Computed values

According to PBEsol on HSE06 geometries, the Te–vacancy pair in silicon (charge -1, spin 1/2, about Cs symmetry, nucleus: Si with 3 Si at 2.35 to 2.36 Å and 1 Te at 2.62 Å, 4.52 Å from the atom with the most spin, mean of 2 alike) has a Voronoi spin population of the atom of 0.021 electrons.